DFT results

A tungsten-for-zirconium substitution in rock-salt ZrC (Fm3̄m) (1 in 16) was studied in r2SCAN, where its lattice parameter a equals 4.685 Å, its mean dopant–neighbour distance over the 6 closest atoms equals 2.254 Å and its ΔV/V (per-atom volumes) equals -1.749 %.

Within PBE, the (112̄0) surface plane of Mo1 N2 Zr1 (P6̄m2) (7.3 Å film) is found to have a DOS near E_F (about ±0.2 eV) of 0.441 states/eV per atom.

Within revPBE, Mg2TiGeO6 (R3) (remark: doubtful: it includes the strain energy of another functional's geometry) is found to have an enthalpy of formation of -2.3 eV/atom.

Within PBE, Co1 Cu1 (P6̄m2) is found to have a lattice parameter a of 2.499 Å, a unit-cell edge length c of 4.252 Å, a density of 8.843 g/cm³, an average nearest-neighbour interatomic distance of 2.499 Å and a shortest interatomic distance of 2.499 Å.